Calculated properties

1. ScTaB2 in Amm2: r2SCAN+D3(BJ) formation enthalpy -0.70 eV per atom
2. ordered IrGa₀.₅Al₀.₅ in P4/mmm, no. 123: BEEF-vdW formation enthalpy -0.66 eV per atom
3. CuSiAsS in R3m, no. 160: SevenNet-0 (machine-learned potential) formation enthalpy -0.29 eV per atom
4. V₄In₂CO in P3̄m1, no. 164: PBEsol formation enthalpy -0.64 eV per atom
5. Al2B4AsP5 in Cm: MS-PBEl (remark: doubtful: it includes the strain energy of another functional's geometry) formation enthalpy -0.25 eV per atom
6. K2AuBr4 in P4/mmm: optB88-vdW (remark: doubtful: it includes the strain energy of another functional's geometry) formation enthalpy -1.35 eV per atom
7. ordered W₀.₅Mo₀.₅Ge₀.₅Si₁.₅ in P4/mmm, no. 123: vdW-DF-cx formation enthalpy -0.36 eV per atom
8. Na6In2As3P in Cm: r²SCAN formation enthalpy -0.54 eV per atom
9. CaYPd6Au4 in Immm: r²SCAN formation enthalpy -0.53 eV per atom
10. Ga3AlAsSb3 in P3m1: r2SCAN+SOC formation enthalpy -0.26 eV per atom
11. K₃InCl₆ in R3̄, no. 148: MS2 (remark: doubtful: it includes the strain energy of another functional's geometry) formation enthalpy -1.80 eV per atom
12. CdHg₅S₂Se₄ in P1, no. 1: optB88-vdW (remark: doubtful: it includes the strain energy of another functional's geometry) formation enthalpy -0.22 eV per atom
13. Sc₆NiPd₂Zn₃ in Cmmm, no. 65: HSE06 formation enthalpy -0.64 eV per atom
14. ZrAuIn in Cmcm, no. 63: optB88-vdW (remark: doubtful: it includes the strain energy of another functional's geometry) formation enthalpy -0.42 eV per atom
15. CaAl₂Cu₄ in I4/mmm, no. 139: PET-OMAD-S (machine-learned potential) formation enthalpy -0.24 eV per atom
16. rhombohedral LaGaO₃ in R3̄c, no. 167: HSE06 formation enthalpy -2.80 eV per atom
17. Ba3Ti2Te6 in I4/mmm: HSE06 formation enthalpy -1.44 eV per atom
18. Ca₃Ta₂O₈ in R3̄m, no. 166: HSE06 (remark: doubtful: it includes the strain energy of another functional's geometry) formation enthalpy -3.01 eV per atom
19. ScTa2Ga4 in I4/mmm: HSE06 (remark: doubtful: it includes the strain energy of another functional's geometry) formation enthalpy -0.45 eV per atom
20. Au₅AgZn in P4/mmm, no. 123: PBEsol formation enthalpy -0.05 eV per atom
21. Nb₂VCN₂ in Cm, no. 8: PBEsol formation enthalpy -0.94 eV per atom
22. ordered Zn₀.₅Cd₀.₅HOCl in P3m1, no. 156: HSE06 formation enthalpy -1.19 eV per atom
23. MgTa₃C in Pm3̄m, no. 221: TM formation enthalpy -0.01 eV per atom
24. La₂WN₄ in Fddd, no. 70: r2SCAN+D3(BJ) formation enthalpy -1.44 eV per atom